DFT results

LaYAl2O6 (I-42m), +2.4% biaxial strain in the (001) plane, other dimensions held / PET-OMat-S (machine-learned potential) / E(ε) − E(0): 14.71 meV per atom / mean in-plane stress (negative in compression): 8.555 GPa
4H-carborundum, biaxially strained by -0.75% in the (0001) plane / GFN1-xTB (tight binding) / E(ε) − E(0): 1.977 meV per atom / mean in-plane stress (negative in compression): -3.786 GPa
monoclinic ordered Sn<sub>0.75</sub>Ge<sub>0.25</sub>O<sub>2</sub> (C2/m, No. 12), +3% equibiaxial strain in (001), other strain components zero / PBEsol (remark: doubtful) / E(ε) − E(0): 27.14 meV per atom
rhombohedral ordered Mg<sub>0.5</sub>Zn<sub>0.5</sub>O (R3m, No. 160), biaxially strained by +0.5% in the (0001) plane / PBE / E(ε) − E(0): 0.397 meV per atom / mean in-plane stress (negative in compression): 1.220 GPa